hexagonal Zr3Al3C5(0001)/orthorhombic SrZnO2(100) Schottky contact, fit 2 / r²SCAN+rVV10 with HSE06 band edges (remark: this method failed a lab check: a barrier's change between two metals on one substrate) / electron injection barrier 1.94 eV / hole injection barrier 1.92 eV
film of monoclinic MgWO4(010) on rhombohedral BaTiF6(01-12), fit 2 / r²SCAN+rVV10 / interface separation energy 0.566 J/m^2 / shortest nearest-neighbor distance across the interface 1.94 angstrom / dipole potential step across the interface 0.0874 eV
amorphous SiO2/HfO2 with a mixed-oxide dipole layer (75% La, 25% Ga) / r2SCAN meta-GGA (remark: a learned potential made the glass) / V_th shift -0.557 V / change in thickness on adding the layer 2.72 angstrom / energy per cation relative to the crystalline oxide -0.411 eV
film of rutile-type RuO2(110) on hexagonal CdS(11-20) / r²SCAN+rVV10 / shortest nearest-neighbor distance across the interface 1.66 angstrom / dipole potential step across the interface 0.328 eV
tetragonal SnF4(001) on an α-Ge3N4(10-10) substrate / r²SCAN+rVV10 with HSE06 band edges / valence band offset ΔE_v (positive if lower in Ge3N4) -3.35 eV / conduction band offset ΔE_c (positive if lower in Ge3N4) -1.63 eV
1L-Mo0.25W0.75Te2/1L-WS2 / HSE06 with r²SCAN's spin-orbit shift / computed bandgap of WS2 2.04 eV / computed bandgap of Mo0.25W0.75Te2 1.22 eV
C2/c Bi2Ti4O11(20-1) on Fd-3m Si(111), fit 3 / r²SCAN+rVV10 with HSE06 band edges / valence band offset ΔE_v (positive if lower in Si) -2.42 eV / conduction band offset ΔE_c (positive if lower in Si) 0.0181 eV
film of rhombohedral RbSmS2(10-14) on cuprite Cu2O(110) / r²SCAN+rVV10 / interface separation energy 1.21 J/m^2 / shortest nearest-neighbor distance across the interface 2.10 angstrom / dipole potential step across the interface -1.64 eV
film of cubic RbBr(100) on trigonal HfS2(0001) / r²SCAN+rVV10 / interface separation energy 0.210 J/m^2 / shortest nearest-neighbor distance across the interface 3.47 angstrom / dipole potential step across the interface -0.199 eV
P63mc ZnO(11-20) on Pnna BiTaO4(010) / r²SCAN+rVV10 / interface separation energy 1.08 J/m^2 / shortest nearest-neighbor distance across the interface 2.03 angstrom / dipole potential step across the interface 1.77 eV
orthorhombic Ag2SO4(001) on an orthorhombic Ag2SeO4(001) substrate / r²SCAN+rVV10 with HSE06 band edges / valence band offset ΔE_v (positive if lower in Ag2SeO4) 0.0619 eV / conduction band offset ΔE_c (positive if lower in Ag2SeO4) 1.19 eV
P-6m2 LiPd(10-10) on Ibam Ba2ZnAs2(110) / r²SCAN+rVV10 / shortest nearest-neighbor distance across the interface 2.58 angstrom / dipole potential step across the interface 2.86 eV